First-principles data

With r2SCAN+rVV10, we obtain for the (0001) face of hexagonal La2O3, initially bare, after each of 1.7 O per nm² is replaced by 2 F (simulation cell with a 1.20 nm² cross-section parallel to the surface) a valence band edge of the top half of the slab, referenced to the vacuum level of -5.92 eV and a vacuum-referenced CBM projected on the upper half of the slab of -1.60 eV.
With optB88-vdW//rev-vdW-DF2, we obtain for the reaction SiCl2I2* → SiClI2* + Cl* on Si-terminated HfSi(210) (axes b < c < a) (remark: not checked against measurements; a pose with a barely broken bond is lower) a ΔrE for separately adsorbed species of -1.20 eV.